r²SCAN gives tetragonal CdZnGe₂As₄ (No. 82) a bulk modulus of 65 GPa.
SevenNet-0 (machine-learned potential) predicts that tetragonal Y₂RuNi (No. 123) has a bulk modulus of 106 GPa.
PBEsol gives CoPt3 (I4/mmm) a bulk modulus of 266 GPa.
Stillinger-Weber (force field) predicts that monoclinic Cd₂Hg₈Se₃STe₆ (No. 6) has a bulk modulus of 47 GPa.
MACE-MPA-0 (machine-learned potential) predicts that CaMg6Y2 (P6/mmm) has a bulk modulus of 33 GPa.
r²SCAN predicts that cubic Mg₃HgTe₄ (No. 215) has a bulk modulus of 38 GPa.
PBEsol predicts that trigonal In₅BN₃P₃ (No. 156) has a bulk modulus of 97 GPa.
PBEsol gives rhombohedral lanthanum yttrium oxide (No. 148) a bulk modulus of 125 GPa.
r²SCAN predicts that LuSc3Ge4 (Cm) has a bulk modulus of 95 GPa.
PET-OMat-S (machine-learned potential) gives monoclinic La₂Fe₂CSi₂ (No. 12) a bulk modulus of 98 GPa.
PBEsol gives orthorhombic LaAl₂Si₂ (No. 69) a bulk modulus of 87 GPa.
PET-OMat-S+D3(BJ) (machine-learned potential) gives trigonal InSbSSe₂ (No. 156) a bulk modulus of 39 GPa.
PBEsol gives Sc6Co3As2P (C2) a bulk modulus of 113 GPa.
PBEsol gives tetragonal Hf₅Se₄ (No. 87) a bulk modulus of 97 GPa.
MACE-MPA-0 (machine-learned potential) gives monoclinic CuHg₂InSe₄ (No. 8) a bulk modulus of 40 GPa.
PET-OMat-S (machine-learned potential) predicts that HfIr5Al4 (P4/mmm) has a bulk modulus of 224 GPa.
rVV10 predicts that rhombohedral Ta₂W₂O₁₁ (No. 166) has a bulk modulus of 55 GPa.
PET-OMat-S+D3(BJ) (machine-learned potential) gives trigonal In₆AsP₅ (No. 157) a bulk modulus of 62 GPa.
PBEsol predicts that hexagonal Sc₂RhGa₃ (No. 194) has a bulk modulus of 123 GPa.
PET-MAD-S 1.6 (machine-learned potential) gives CaMg2Cu2 (I4/mmm) a bulk modulus of 49 GPa.
PBEsol predicts that rhombohedral B₇N₅P₂ (No. 160) has a bulk modulus of 238 GPa.
PET-MAD-S 1.6 (machine-learned potential) gives orthorhombic SrGa₂Al (No. 62) a bulk modulus of 51 GPa.
PET-OMAD-S (machine-learned potential) gives orthorhombic Ga₅Sb₂AsSe₃ (No. 25) a bulk modulus of 34 GPa.
MACE-MPA-0 (machine-learned potential) predicts that rhombohedral Ta₅Ni₈ (No. 166) has a bulk modulus of 194 GPa.